DFT results

WBa$_{3}$N$_{4}$ (space group Pbca, no. 61), C-on-N substitution by r2SCAN, against HSE06's band edges → donor ionization energy 1.68 eV, dopant acceptor ionisation energy from the valence-band edge 1.41 eV, depth of the defect's deepest level from the nearer band edge 1.41 eV
CuBiF$_{8}$ (space group P-1, no. 2) by HSE06+D3 (remark: the magnetic order is undecided) → largest atomic magnetic moment 1.30 Bohr magnetons, J$_{s}$ 0.08 T, FM stabilisation energy against the most favourable competing order 0.0 meV per magnetic atom
NiVSi (space group P4/nmm, no. 129) by DFT (r2SCAN) → formation energy from the elements -0.57 eV atom⁻¹
PdRuFe$_{6}$ (space group P4mm, no. 99) by DFT (r2SCAN) → V/N 12.4 A^3/atom
InAgSi$_{2}$O$_{6}$ (space group C2/c, no. 15) by DFT (r2SCAN) → ε$_{∞}$ (r2SCAN) 3.28
LiCuGaAlS4 (space group I-4) by r2SCAN+rVV10 → K$_{0}$ 69 GPa
ZnCd$_{2}$Mg$_{2}$Li$_{5}$Te$_{5}$Br$_{5}$ (space group Pmm2, no. 25), Se-on-Br substitution by the study of a defect (r2SCAN, against HSE06's band edges, with one trapped carrier's self-interaction removed) → defect formation energy (DFE) with E$_{F}$ at the center of the band gap, under defect-favoring growth conditions -0.12 eV
GaNbSi22O48 (space group P1) by hybrid DFT (HSE06) → calculated E$_{g}$^SOC 5.83 eV
Ag2MgSiTe4 (space group I-42m) by r2SCAN+rVV10 → V/N 30.8 A^3/atom
Al$_{5}$RuNi$_{6}$Si$_{3}$ (space group R3m, no. 160) by DFT (r2SCAN) → D$_{calc}$ 6.11 g/cc, energy above the convex hull of competing phases 69 meV per atom, energy of cohesion 4.97 eV atom⁻¹, D(E$_{F}$) 0.46 per eV per atom
V$_{7}$Ti$_{16}$CrO$_{40}$ (space group P1, no. 1) by r2SCAN+U → K$_{0}$ 190 GPa
V$_{3}$Ca$_{2}$Sr$_{3}$O$_{13}$ (space group P-1, no. 2) by r2SCAN+U → modulus of elasticity in shear 37 GPa, E 95 GPa